Calculated properties

Task: estimate the r2SCAN on HSE06 geometries result for the $\mathrm{Hf_{Zr}}$–$\mathrm{C_{O}}$ complex in monoclinic zirconium dioxide in No. 14 (charge +1, spin 1/2, on the O site with 3 Zr at a mean 2.09 Å, about C1 symmetry, nucleus: C with 1 O at 1.44 Å, 1 Zr at 2.15 Å and 1 Hf at 2.22 Å, part of the defect and with the most spin).
Answer: Voronoi atomic spin population ρ 0.700 electrons

Task: estimate the r2SCAN on HSE06 geometries result for Pt on Si's site next to Sn on Si's site in diamond cubic Si in Fd-3m (charge +1, spin 1/2, about Cs symmetry, nucleus: Si with 3 Si at 2.33 to 2.36 Å and 1 Sn at 2.55 Å, 6.22 Å from the atom with the most spin).
Answer: Voronoi atomic spin population ρ 0.034 electrons

Q: What does DD-PBE0 on HSE06 geometries give for the $\mathrm{Cu_{i}}$–$\mathrm{Zr_{Hf}}$ complex in baddeleyite-type hafnia (charge 0, spin 1/2, about C1 symmetry, nucleus: Hf with 7 O at 2.04 to 2.28 Å, 3.45 Å from the atom with the most spin) (remark: this charge is never the stable one)?
A: The Voronoi atomic spin population ρ is 0.017 electrons.

Task: estimate the r2SCAN on HSE06 geometries result for $\mathrm{S_{O}}$ in ordered Hf$_{0.5}$Zr$_{0.5}$O$_{2}$ in No. 7 (polar orthorhombic phase, Hf and Zr in alternate (001) planes, charge -1, spin 1/2, on the O site with 1 Hf and 2 Zr at a mean 2.11 Å, about C1 symmetry, nucleus: Zr with 6 O at 2.10 to 2.38 Å and 1 S at 2.37 Å, with the most spin).
Answer: Voronoi atomic spin population ρ 0.351 electrons

Q: What does DD-PBE0 on HSE06 geometries give for $\mathrm{Fe_{La}}$ in hexagonal lanthana (charge +3, spin 2, about C1 symmetry, nucleus: La with 7 O at 2.32 to 2.79 Å, 3.44 Å from the atom with the most spin) (remark: this charge is never the stable one; a lower, rearranged state exists)?
A: The Voronoi atomic spin population ρ is 0.005 electrons.

Q: What does DD-PBE0 on HSE06 geometries give for the $\mathrm{Ga_{Sn}}$–$\mathrm{Ga_{Sn}}$ complex in cassiterite (stannic oxide) (charge -1, spin 1/2, about Cs symmetry, nucleus: Sn with 6 O at 2.06 to 2.08 Å, 4.68 Å from the atom with the most spin)?
A: The Voronoi atomic spin population ρ is -0.001 electrons.

Task: estimate the PBEsol on HSE06 geometries result for Au on Si's site in 3C-SiC in F-43m (3C polytype, charge -2, spin 1/2, about Cs symmetry, nucleus: Au with 4 C at 2.14 to 2.15 Å, part of the defect, 2.14 Å from the atom with the most spin).
Answer: Voronoi atomic spin population ρ 0.193 electrons

Q: What does r2SCAN on HSE06 geometries give for the $\mathrm{B_{Si}}$–$\mathrm{B_{Si}}$ complex in disilicon dinitride oxide (Si$_{2}$N$_{2}$O) in No. 36 (charge -1, spin 1/2, about C1 symmetry, nucleus: Si with 1 O at 1.62 Å and 3 N at 1.71 to 1.79 Å, 1.79 Å from the atom with the most spin)?
A: The Voronoi atomic spin population ρ is 0.002 electrons.